Measurements on Cu2SnTe3 (phase not stated) find a formation enthalpy of -118.7 kJ/mol (298 K, EMF). Calculations on Cu2SnTe3 in Pm with rev-vdW-DF2 yield a formation energy of -0.1 eV per atom.
With r2SCAN, we obtain for K2PdH4 in I4/mmm a formation energy of -0.4 eV per atom.
Calculations on ThPSe in I4/mmm with r2SCAN+rVV10 yield a formation energy of -1.7 eV per atom.
Calculations on trilithium niobate in Pmn2_1 with HSE06 yield a formation energy of -2.5 eV per atom.
With r2SCAN+rVV10, we obtain for HgNbTe2 in P-6m2 a formation energy of -0.4 eV per atom.
Calculations on CsLaAg2Hg2 in P-3m1 with r2SCAN yield a formation energy of -0.3 eV per atom.
Calculations on Cs3OBr in P6_3/mmc with r2SCAN+rVV10 yield a formation energy of -1.6 eV per atom.
Calculations on Rb7Au3O2 in I4/mmm with r2SCAN+rVV10 yield a formation energy of -0.7 eV per atom.
Calculations on ScAg2Zn3 in P4/mmm with r2SCAN+rVV10 yield a formation energy of -0.2 eV per atom.
With r2SCAN+rVV10, we obtain for TcAlSi in P4/nmm a formation energy of -0.7 eV per atom.
Calculations on MgBe2Si2 in I4/mmm with r2SCAN yield a formation energy of 0.1 eV per atom.
Calculations on Th2AsO5F in P-1 with r2SCAN+D4 yield a formation energy of -3.4 eV per atom.